Ga4Al4Sb7As (R3m, rhombohedral) was studied in PBEsol, where its GaAlSb2–GaAlAs2 mixing energy (R3m endmembers as reference) equals 8.590 meV atom⁻¹.